Calculated properties

Crystal, System, Theory, Remark, "Energy of adsorption, negative when adsorption is favorable [eV]"
hexafluoroacetylacetone (enol) adsorbed on bare RuO2(110), "coverage 0.85 per nm², intact", r2SCAN+rVV10, "this method missed its lab check; the slab's magnetism is unchecked; the slab's magnetism is probably much exaggerated; at best metastable, as a reacted form is lower in r2SCAN+rVV10", -2.46
ZnCl2 adsorbed on bare bixbyite In2O3(111), "coverage 0.56 per nm², intact", ωB97M-V//r2SCAN+rVV10, not checked against measurements, -2.35